Simulation summary

one hydrogen atom at an oxygen vacancy site in amorphous InGaZnO4 with a low density of 5.24 g/cm³, charge +1, with H bonded to Ga at 1.65 Å, Ga at 1.84 Å, and 2.72 Å from the nearest O by r2SCAN (remark: a learned potential made the glass; this method's wavenumbers just missed their lab check) → highest harmonic wavenumber of H 1635 cm^-1, net charge on H by Bader partitioning -0.44 e
initially bare α-quartz SiO2(0001), closed by siloxane bridges, after adsorbing 2.8 HCl per nm², 1.44 nm² cell by HSE06//r2SCAN+rVV10 (remark: a rebuilt layer, which a real surface needn't reach) → modification-induced vacuum level shift, measured against the potential deep inside the slab -0.13 eV
amorphous HfO2 with 6.7 OH per 100 Å² of surface, reaction O-H* + Hf(MeCp)2Me2 → O-Hf(MeCp)Me2* + MeCpH (Hf(MeCp)2Me2 = dimethylbis(methylcyclopentadienyl)hafnium) at a full inhibitor layer of butanethiol (bound by BuSH + OH* → C4H9S* + H2O; 3.3 per nm²), less one molecule per cell,, 1.19 nm² cell, gas at 10 Pa by transition-state theory on rev-vdW-DF2//r2SCAN+rVV10 (remark: not checked against measurements; an unconfirmed saddle; one patch of a glass that a learned potential made; the separated products may be too high; with estimated vibrations) → log10(net TOF / s⁻¹) at 150 °C, without competing reactions -9.8, log10(net TOF / s⁻¹) at 250 °C, without competing reactions -8.4, log10(net TOF / s⁻¹) at 350 °C, without competing reactions -7.5
TiCl4 adsorbed on Ru(0001), with a full layer of H in fcc hollows, coverage 0.99 per nm², intact by r2SCAN+rVV10 → net Bader charge of the adsorbate -0.04 e, Δφ upon adsorption 0.01 eV